compound	symmetry	theory	bulk modulus [GPa]
Hf4AuZnC2	P-6m2	DFT-PBEsol	149